- rhombohedral SnGe7 [R3m, #160]: DFT (r2SCAN) density of states within about 0.4 eV of the Fermi level 0.045 states/eV per atom
- CaF2-type NiSi2: DFT (r2SCAN) density of states within about 0.4 eV of the Fermi level 0.265 states/eV per atom
- trigonal Pt3SSe3Te2 [P3m1, #156], bismuth at the selenium position (site 3 of 3), 1 of 12 replaced: PBE+D3(BJ) density of states within about 0.4 eV of the Fermi level 0.342 states/eV per atom
- cubic Si4GeC3 [P-43m, #215]: DFT (PBEsol) (remark: doubtful) density of states within about 0.4 eV of the Fermi level 0.099 states/eV per atom
- orthorhombic ZnBi [Pbca, #61], lead at the bismuth position, 6.25% Pb substitution: DFT (LDA) (remark: doubtful) density of states within about 0.4 eV of the Fermi level 0.181 states/eV per atom
- cubic Si7C [P-43m, #215], neutral silicon vacancy (next to 4 Si), periodic cell with 32 atoms: GFN1-xTB (tight binding) density of states within about 0.4 eV of the Fermi level 0.247 states/eV per atom
- tetragonal TaNbCo6 [P4/mmm, #123], molybdenum at the tantalum position, 1 of 4 replaced: DFT (PBEsol) density of states within about 0.4 eV of the Fermi level 1.021 states/eV per atom
- CsCl-type LaHg, neutral mercury vacancy, periodic cell with 32 atoms: DFT (PBE) (remark: doubtful) density of states within about 0.4 eV of the Fermi level 1.195 states/eV per atom
- Si8C7Ge [Pm], P substituting for Si (site 8 of 8), 12.5% P: rSCAN (remark: doubtful) density of states within about 0.4 eV of the Fermi level 0.150 states/eV per atom
- monoclinic Ti2IrPtSi4 [Pm, #6], hafnium at the titanium position (site 1 of 2), 12.5% Hf-doped, at a (100) biaxial strain of +1.5% (ordered structure's axes): DFT (PBE) density of states within about 0.4 eV of the Fermi level 0.457 states/eV per atom
- alpha-Ta2C [P-3m1, #164], phosphorus at the carbon position, 1 of 9 replaced: DFT (PBEsol) density of states within about 0.4 eV of the Fermi level 0.319 states/eV per atom
- orthorhombic LaPd2Ge2 [Fmmm, #69], ε_biaxial = +1.6%, strain plane (110) in the ordered-cell basis: SCAN density of states within about 0.4 eV of the Fermi level 0.571 states/eV per atom